Simulation summary

formula  system  functional  remark  lattice constant a [Å]  lattice constant b [Å]  lattice constant c [Å]
polar orthorhombic (Pca21) HfO2 with Y on 3.12% of the cation sites and F on 1.56% of the anion sites  stress-free, one quasi-random Hf31YO63F cell  DFT-PBEsol  not checked against measurements  5.236  5.028  5.055